{"compound": "Ni2Al3", "space_group": "P-3m1, No. 164", "system": "indium diffusing by the vacancy mechanism, occupying the Al lattice site, associated with a missing Al atom", "method": "optB86b-vdW on r²SCAN geometries", "remark": "the same calculation in r2SCAN missed its lab check; an upper bound", "Q at fixed vacancy concentration [eV]": 0.55}
{"compound": "TaN", "space_group": "P-6m2, No. 187", "system": "zinc diffusing by the vacancy mechanism, occupying the N lattice site, associated with a missing N atom", "method": "PBEsol on r²SCAN geometries", "remark": "the same calculation in r2SCAN missed its lab check; may not be converged with the cell's size", "Q at fixed vacancy concentration [eV]": 2.49}
{"compound": "OsAl", "space_group": "Pm-3m, No. 221", "system": "potassium diffusing by the vacancy mechanism, occupying the Al lattice site, associated with a missing Al atom", "method": "RPBE on r²SCAN geometries", "remark": "the same calculation in r2SCAN missed its lab check", "Q at fixed vacancy concentration [eV]": 1.87}